First-principles data

| Compound | Symmetry | System | Method | Result | expt. |
|---|---|---|---|---|---|
| Sc7Cl12 (scandium chloride) | R3 | - | r2SCAN | calculated density 2.82 g/cm³; cohesive energy per atom 4.40 eV atom⁻¹ | - |
| K2ReF6 | P-3m1 | - | PBE | calculated density 4.30 g/cm³; ΔE vs. competing phases -58 meV per atom; cohesive energy per atom 4.33 eV atom⁻¹ | - |
| NbBe12 intermetallic | I4/mmm | - | r2SCAN | calculated density 2.97 g/cm³; ΔE vs. competing phases -6 meV per atom; cohesive energy per atom 4.16 eV atom⁻¹; density of states at the Fermi level 0.19 per eV per atom | density = 2.91 g/cm³ (tetragonal, X-ray density) |
| Li2Mg5Ni3O10 | P1 | - | r2SCAN | calculated density 4.41 g/cm³; ΔE vs. competing phases 14 meV per atom; cohesive energy per atom 4.92 eV atom⁻¹ | - |
| Fe2AlGe (iron aluminum germanide) | Fm-3m | - | r2SCAN | calculated density 7.49 g/cm³; cohesive energy per atom 4.17 eV atom⁻¹; density of states at the Fermi level 0.56 per eV per atom | - |
| perovskite strontium ferrate(IV) | - | - | r2SCAN | calculated density 5.66 g/cm³; ΔE vs. competing phases -27 meV per atom; cohesive energy per atom 5.28 eV atom⁻¹; density of states at the Fermi level 0.17 per eV per atom | density = 5.488 g/cm³ (perovskite, from unit-cell volume) |
| GdPtGe2 (gadolinium platinum germanide) | Immm | - | r2SCAN | calculated density 10.57 g/cm³; cohesive energy per atom 5.29 eV atom⁻¹; density of states at the Fermi level 0.27 per eV per atom | - |
| PrCuOSe | P4/nmm | - | PBE | calculated density 6.85 g/cm³; ΔE vs. competing phases -3 meV per atom | - |
| La3MnSb5 (lanthanum manganese antimonide) | P6_3/mcm | - | r2SCAN+rVV10 | calculated density 7.20 g/cm³; ΔE vs. competing phases 44 meV per atom; cohesive energy per atom 4.38 eV atom⁻¹; density of states at the Fermi level 0.41 per eV per atom | - |
| RbNi2Te2 | I4/mmm | - | r2SCAN+rVV10 | calculated density 6.21 g/cm³; ΔE vs. competing phases 33 meV per atom; cohesive energy per atom 3.60 eV atom⁻¹; density of states at the Fermi level 0.33 per eV per atom | - |
| half-Heusler LiGaSi | - | - | r2SCAN | calculated density 3.46 g/cm³; ΔE vs. competing phases 8 meV per atom; cohesive energy per atom 3.27 eV atom⁻¹ | - |
| HfO2 | P-3m1 | no spin | PBE | calculated density 6.67 g/cm³; cohesive energy per atom 7.45 eV atom⁻¹ | HfO2 (phase not stated): density = 10.2 g/cm³, cohesive energy = 7.815 eV per atom (heats of formation) |
| Ba2EuO3 (barium europium oxide) | P-3m1 | - | r2SCAN+rVV10 | calculated density 6.92 g/cm³; ΔE vs. competing phases 23 meV per atom; cohesive energy per atom 5.47 eV atom⁻¹; density of states at the Fermi level 0.60 per eV per atom | - |
| KAlF3 (potassium aluminum fluoride) | Fm-3m | - | r2SCAN | calculated density 2.64 g/cm³; ΔE vs. competing phases 342 meV per atom; cohesive energy per atom 4.41 eV atom⁻¹ | - |
| CdSeO4·H2O | P2_1/c | - | r2SCAN | calculated density 4.35 g/cm³; ΔE vs. competing phases -16 meV per atom; cohesive energy per atom 3.52 eV atom⁻¹ | - |
| In3SbSeS2 | Pmm2 | - | r2SCAN+rVV10 | calculated density 4.75 g/cm³; ΔE vs. competing phases 106 meV per atom; cohesive energy per atom 3.29 eV atom⁻¹ | - |
| Li2MgPb | Fm-3m | - | PBE | calculated density 5.12 g/cm³; ΔE vs. competing phases 9 meV per atom; cohesive energy per atom 2.18 eV atom⁻¹; density of states at the Fermi level 0.26 per eV per atom | - |
| BeCoF4 (beryllium cobalt fluoride) | Cmcm | - | r2SCAN+U | calculated density 3.62 g/cm³; ΔE vs. competing phases 34 meV per atom | - |
| GdScTl intermetallic | P6_3/mmc | - | r2SCAN | calculated density 8.54 g/cm³; ΔE vs. competing phases 47 meV per atom; cohesive energy per atom 3.71 eV atom⁻¹; density of states at the Fermi level 0.96 per eV per atom | - |
| BaAgSb (barium silver antimonide) | P6_3/mmc | - | PBE | calculated density 6.30 g/cm³; ΔE vs. competing phases -121 meV per atom; cohesive energy per atom 3.17 eV atom⁻¹ | - |
| LaRuSi (lanthanum ruthenium silicide) | P4/nmm | - | r2SCAN+rVV10 | calculated density 6.98 g/cm³; ΔE vs. competing phases -36 meV per atom; cohesive energy per atom 6.08 eV atom⁻¹; density of states at the Fermi level 0.73 per eV per atom | - |
| Li2FeF4 (lithium iron fluoride) | C2/m | - | r2SCAN+U | calculated density 3.24 g/cm³; ΔE vs. competing phases 106 meV per atom | - |
| Ti2Mo2N3 (titanium molybdenum nitride) | R-3m | - | r2SCAN | calculated density 7.41 g/cm³; cohesive energy per atom 6.24 eV atom⁻¹; density of states at the Fermi level 0.37 per eV per atom | - |
| CrCoSiP | P2_1 | no spin | r2SCAN | calculated density 6.30 g/cm³; cohesive energy per atom 4.35 eV atom⁻¹; density of states at the Fermi level 0.35 per eV per atom | - |
| cubic perovskite rubidium lead trichloride | Pm-3m | - | PBE | calculated density 3.56 g/cm³; ΔE vs. competing phases 40 meV per atom; cohesive energy per atom 3.11 eV atom⁻¹ | - |
| Os3Al4Ge2 (osmium aluminum germanide) | P4/mmm | - | r2SCAN | calculated density 10.26 g/cm³; ΔE vs. competing phases 116 meV per atom; cohesive energy per atom 5.49 eV atom⁻¹; density of states at the Fermi level 0.14 per eV per atom | - |
| TlAs2O6 | P-31m | - | r2SCAN | calculated density 6.53 g/cm³; cohesive energy per atom 4.00 eV atom⁻¹ | - |
| Sm2MgGe2 | P4/mbm | - | PBE | calculated density 6.57 g/cm³; ΔE vs. competing phases -51 meV per atom; density of states at the Fermi level 0.37 per eV per atom | - |
| PbHg2F4 | P4/nmm | - | r2SCAN | calculated density 9.27 g/cm³; ΔE vs. competing phases 38 meV per atom; cohesive energy per atom 2.87 eV atom⁻¹ | - |
| Sc3Hf2Ga3 | P63/mcm | no spin | r2SCAN | calculated density 7.11 g/cm³; cohesive energy per atom 4.70 eV atom⁻¹; density of states at the Fermi level 0.87 per eV per atom | - |
| Zr6CoAu intermetallic | Pm-3 | - | r2SCAN | calculated density 8.23 g/cm³; ΔE vs. competing phases 137 meV per atom; cohesive energy per atom 5.42 eV atom⁻¹; density of states at the Fermi level 1.23 per eV per atom | - |
| vacancy-ordered double perovskite cesium hexaiodoplatinate | - | - | r2SCAN | calculated density 5.25 g/cm³; ΔE vs. competing phases -77 meV per atom; cohesive energy per atom 2.59 eV atom⁻¹ | - |